Simulation summary

With optB88-vdW//rev-vdW-DF2, we obtain for NO adsorbed on Ru(0001) precovered with 1.3 hfac per nm² (1.59 nm² cell, hfac: hexafluoroacetylacetonate) (remark: the same calculation in rev-vdW-DF2 missed its lab check on clean surfaces; the clean surface's cell may differ in width) a shift in adsorption energy vs. the clean surface (positive if weaker) of -0.06 eV.